crystal; case; theory; remark; transition level above valence band of 4H-SiC (+2/+1) [eV]; transition level above valence band of 4H-SiC (+1/0) [eV]
O dangling bond (backed by one Si) with added CH3 near the interface of SiO2 on the polar faces of 4H-SiC; 3.3 Å inside the amorphous SiO2 layer from interface 1, which it forms with the Si face ((0001)) of 4H-SiC; HISS; "one site in one model; a metastable level in HSE06; a lower structure may be missing; the carrier is trapped on other atoms nearby; the same calculation in HSE06 missed its lab check"; 1.46; 0.58